Simulation summary

r²SCAN run on added oxygen atom in amorphous Cu50Zr50, lowest-energy site, averaged over cells (remark: a most stable site has a host atom moved to another place, and a lower one may have been missed; a learned potential made the glass) finished: first-neighbour distance of O = 2.21 Å, CN(O) = 6
r²SCAN run on added oxygen atom in amorphous Mo36Si18N46, lowest-energy site, averaged over cells (remark: a most stable site has a host atom moved to another place, and a lower one may have been missed; a learned potential made the glass) finished: first-neighbour distance of O = 1.65 Å, CN(O) = 3